Relaxed structures from a DFT study of a free-standing (001) film of 6 cation layers cut from polar orthorhombic (Pca21) ZrO2; polar axis c, with 1 HF taken up on each face per 27 Å² cell, faces named by its polarization as cut

They can include metastable forms, forms that only their symmetry keeps from distorting, and reference structures, such as a clean host or a free molecule. Many lattices were held, and may come from another functional. Learned potentials proposed many of the starting structures, and made any amorphous part.

A film (2 F, 2 H, 24 O and 12 Zr atoms), relaxed in r2SCAN+rVV10:
40
Lattice="5.0622 0 0 0 5.2732 0 0 0 31" pbc="T T F"
H 1.07 2.341 6.976
O 0.567 2.989 7.475
F 3.074 3.167 7.805
O 0.418 0.506 8.026
Zr 1.567 4.364 8.724
Zr 4.384 1.893 8.922
O 2.98 0.455 9.395
O 0.155 3.574 9.99
O 2.665 3.301 10.39
O 0.098 1.088 10.71
Zr 3.787 4.833 11.26
Zr 1.254 2.504 11.687
O 2.613 0.958 12.258
O 0.141 4.029 12.542
O 2.694 3.725 13.002
O 0.316 1.522 13.424
Zr 1.71 0.081 13.977
Zr 4.139 2.875 14.297
O 0.464 4.157 15.019
O 2.595 1.612 15.174
O 2.938 4.321 15.607
O 4.944 1.933 16.142
Zr 1.481 3.172 16.635
Zr 3.739 0.526 16.942
O 0.227 4.54 17.491
O 2.189 1.606 17.911
O 2.616 4.187 18.264
O 4.531 1.299 18.843
Zr 1.102 0.079 19.248
Zr 3.328 2.713 19.652
O 4.926 3.946 20.081
O 1.814 1.587 20.591
O 2.215 4.306 20.888
O 4.162 1.997 21.592
Zr 0.63 3.304 21.972
Zr 2.932 0.48 22.203
O 4.503 4.685 22.699
O 1.692 1.871 23.262
F 1.888 4.407 23.449
H 2.018 2.363 24.024

A film (2 F, 2 H, 24 O and 12 Zr atoms), relaxed in r2SCAN+rVV10:
40
Lattice="5.0622 0 0 0 5.2732 0 0 0 29.8" pbc="T T F"
F 4.395 3.758 7.016
H 2.586 4.905 7.14
O 3.878 1.147 7.253
O 1.974 4.306 7.61
Zr 0.161 0.069 8.177
Zr 3.159 2.638 8.399
O 1.419 1.604 8.723
O 4.648 3.849 9.517
O 4.194 1.144 9.818
O 2.323 3.413 10.317
Zr 0.694 2.267 10.734
Zr 3.514 4.856 11.144
O 1.85 0.77 11.479
O 5.056 3.719 12.131
O 4.594 1.147 12.449
O 2.689 4.107 12.96
Zr 1.077 0.051 13.402
Zr 3.918 2.688 13.774
O 2.287 1.466 14.201
O 0.361 3.844 14.768
O 5.008 1.158 15.133
O 3.033 3.508 15.525
Zr 1.496 2.248 16.1
Zr 4.293 4.858 16.398
O 2.695 0.835 16.917
O 0.681 3.721 17.41
O 0.324 1.153 17.893
O 3.267 3.845 17.992
Zr 1.891 5.151 18.73
Zr 4.47 2.65 19.076
O 3.046 1.284 19.675
O 0.411 4.284 19.986
O 2.903 4.069 20.429
O 0.325 1.742 20.884
Zr 3.968 0.258 21.473
Zr 1.441 3.298 21.654
O 3.021 2.021 22.447
O 5.026 4.247 22.555
H 3.677 2.669 22.771
F 2.476 4.794 22.784
